Simulation summary

Within DFT (LDA), LiZrPtGa in F-43m, No. 216 is found to have a calculated bandgap of 1.36 eV.